Calculated properties

formula, symmetry, theory, remark, result
rippite (KNbSi₂O₇), -, r2SCAN, signs depend on the cell's orientation, second-harmonic coefficient (d33) 6.25 pm/V; second-harmonic coefficient (d31) 1.90 pm/V
Li₂TaNbO₆, R3, r2SCAN, signs depend on the cell's orientation, second-harmonic coefficient (d33) -18.9 pm/V; second-harmonic coefficient (d31) -4.41 pm/V; second-harmonic coefficient (d11) 0.45 pm/V; second-harmonic coefficient (d22) -0.04 pm/V
YCd4O(BO3)3, Cm, r2SCAN, signs depend on the cell's orientation, second-harmonic coefficient (d12) 2.38 pm/V; second-harmonic coefficient (d11) -1.70 pm/V; second-harmonic coefficient (d32) 1.63 pm/V; second-harmonic coefficient (d31) -1.59 pm/V; second-harmonic coefficient (d13) -1.11 pm/V; second-harmonic coefficient (d33) -0.60 pm/V
BaAg₂SnTeS₃, P1, r2SCAN, signs depend on the cell's orientation, second-harmonic coefficient (d33) -6.67 pm/V; second-harmonic coefficient (d14) -5.13 pm/V; second-harmonic coefficient (d16) -1.04 pm/V; second-harmonic coefficient (d11) 0.27 pm/V
Zn2SnSiN4, I-4, r2SCAN, signs depend on the cell's orientation, second-harmonic coefficient (d31) -4.92 pm/V; second-harmonic coefficient (d14) -3.22 pm/V
La₂MgO₂Se₂, P-4m2, r2SCAN, signs depend on the cell's orientation, second-harmonic coefficient (d31) 1.60 pm/V
Zn3TeS2, Cc, r2SCAN, signs depend on the cell's orientation, second-harmonic coefficient (d33) -22.2 pm/V; second-harmonic coefficient (d12) -15.6 pm/V; second-harmonic coefficient (d11) 14.6 pm/V; second-harmonic coefficient (d32) 11.3 pm/V; second-harmonic coefficient (d31) 10.7 pm/V; second-harmonic coefficient (d13) -0.14 pm/V
CsSiB₃O₇, Pna2₁, r2SCAN, signs depend on the cell's orientation, second-harmonic coefficient (d33) 0.81 pm/V; second-harmonic coefficient (d32) -0.60 pm/V; second-harmonic coefficient (d31) -0.22 pm/V